Simulation summary

| Crystal | Theory | Remark | Volumetric mass density [g/cm3] |
|---|---|---|---|
| amorphous 96.9HfO2-3.1Y2O3 (mol%) | r2SCAN+rVV10 | a learned potential made the glass | 9.23 |